Simulation summary

Crystal & Symmetry & Functional & Remark & Highest optical phonon frequency at Γ [cm⁻¹] \\
\hline
NaAl2P & P6222 & PET-OMat-S (machine-learned potential) & doubtful: it relaxed to a cell whose proportions differ from the given one's by over 8%; without LO-TO splitting & 396 \\